DFT results

Compound; Space group; Case; Theory; Remark; Result
B2NP; Pmn21; -; rSCAN; -; mean electron mass 0.61 m_e
VNbRh6; P4/mmm; -; HSE06 hybrid DFT; -; energy of formation -0.6 eV/atom
B3P2N; P3m1; -; PET-OMAD-S (machine-learned potential); without LO-TO splitting; top optical phonon 1100 cm-1
GaAl4As2Bi3; I-4m2; -; r2SCAN meta-GGA; -; "density 5.635 g/cm³; mean distance to the nearest neighbour 2.617 Å; lattice constant a 4.309 Å; lattice constant c 30.29 Å; mean distance from the Bi site to its 4 nearest neighbours 2.708 Å"
Zr3WIn2C2; P3m1; -; DFT (PBEsol); -; "lowest optical phonon at the zone centre (negative if imaginary) 59.72 cm⁻¹; resistivity from phonons at 300 K (in the basal plane) 24.73 μΩ cm; resistivity from phonons at 300 K (along c) 87.32 μΩ cm; electrons' mean free path at 300 K 14.36 nm"
ZrSi2O6; C2/m; -; r2SCAN meta-GGA; without LO-TO splitting; top optical phonon 943 cm-1
MgZn3STe3; Pmm2; -; MGGAC; doubtful; hole mass (harmonic mean over directions) 0.598 m_e
Ba2YSbO6; R-3; -; HSE06 hybrid DFT; -; mean electron mass 0.40 m_e
MgY2Ag; P4mm; -; vdW-DF; doubtful: it includes the strain energy of another functional's geometry; energy of formation -0.1 eV/atom
BaMgC2O6; R-3; -; rMGGAC; -; calculated band gap 5.3 eV
Mg5PdZn; P4/mmm; -; HISS; without LO-TO splitting; top optical phonon 288 cm-1
Rb5AuI4; I4/mmm; -; r2SCAN meta-GGA; -; "lowest optical phonon at the zone centre (negative if imaginary) 13.73 cm⁻¹; mean electronic relative permittivity 2.795; long-wavelength refractive index (mean over directions) 1.672; birefringence (extraordinary less ordinary index) -0.006"
CuAgZnSiSTe3; P1; -; DFT (PBEsol); without LO-TO splitting; top optical phonon 419 cm-1
GaAl2N3; I-4m2; under 3 GPa; PET-OMat-S (machine-learned potential); -; volume 11 Å³/atom
Pb3Sn3S4Se2; P3m1; -1% uniaxial deformation along [0001]; LAK; doubtful: it relaxed to a cell whose proportions differ from the given one's by over 8%; "energy relative to the unstrained cell 0.183 meV/atom; uniaxial stress, positive in tension -0.178 GPa"
Hf2S3Te; P3m1; -; HSE06+D3(BJ); -; lowest optical phonon at the zone centre (negative if imaginary) 27.63 cm⁻¹